formula & space group & theory & result \\
\hline
C3Ta4 & No. 12 & DFT (r2SCAN) & Bader volume averaged over Ta sites 13.3 Å3; Bader volume averaged over C sites 11.0 Å3 \\
In8MgNi6 & No. 148 & DFT (r2SCAN) & density of states at the Fermi level 0.33 per eV per atom \\